Compound	Case	Theory	Remark	Quadrupole coupling C_Q of ⁶⁷Zn [MHz]
amorphous InGaZnO4 of low density (4.75 g/cm³)	Zn atom (bonded to 4 O at 1.88 to 2.27 Å), defect-free, quenched sample 5	r2SCAN with semicore states	such values missed their lab check; a learned potential made the glass	-31.6